Calculated properties

wurtzite MgTe (P63mc), (11-20) plane strained biaxially by +1% by SCAN -> E_strained − E_unstrained 1.195 meV per atom, avg. in-plane stress (+ = tension) 0.594 GPa
4H-CSi (P63mc), (11-20) plane strained biaxially by -1% by DFT (PBE) -> E_strained − E_unstrained 3.648 meV per atom, avg. in-plane stress (+ = tension) -5.471 GPa
Ga2Al5As7 (C2), +1.5% biaxial strain in the (100) plane by PET-OMat-S+D3(BJ) (machine-learned potential) -> E_strained − E_unstrained 3.850 meV per atom, avg. in-plane stress (+ = tension) 1.750 GPa
Sb2Se2Te (R-3m), (0001) plane strained biaxially by +2% by PET-MAD-S 1.6+D3(BJ) (machine-learned potential) -> E_strained − E_unstrained 4.870 meV per atom, avg. in-plane stress (+ = tension) 1.344 GPa